Task: estimate the DFT-LDA result for Ag2CdSiTe4 (space group C2, No. 5) (remark: doubtful: it includes the strain energy of another functional's geometry).
Answer: energy relative to the I-42m order -5.265 meV/atom

Q: What does DFT-LDA give for Rb2ZnGeSe4 (space group P42/mcm, No. 132) (remark: doubtful: it includes the strain energy of another functional's geometry)?
A: The energy relative to the I-42m order is 105.9 meV/atom.

Task: estimate the DFT (PBEsol) result for AgCd2AlSe4 (space group Amm2, No. 38) (remark: doubtful: it relaxed to a cell whose proportions differ from the given one's by over 8%).
Answer: energy relative to the I-42m order 77.83 meV/atom

Task: estimate the hybrid DFT (HSE06) result for MgCd3Te4 (space group Amm2, No. 38).
Answer: energy relative to the I-42m order -0.004 meV/atom

Q: What does DFT (PBEsol) give for Cu2GaAlSe4 (space group Aem2)?
A: The energy relative to the I-42m order is 24.00 meV/atom.

Q: What does hybrid DFT (HSE06) give for PbCd2HgSe4 (space group Ama2, No. 40)?
A: The energy relative to the I-42m order is 1.306 meV/atom.

Task: estimate the DFT-LDA result for Cd2GeSe4 (space group Ama2, No. 40) (remark: doubtful: it includes the strain energy of another functional's geometry).
Answer: energy relative to the I-42m order 86.78 meV/atom

Task: estimate the DFT (r2SCAN) result for CZGS (Cu2ZnGeS4) (space group Aem2, No. 39).
Answer: energy relative to the I-42m order 3.590 meV/atom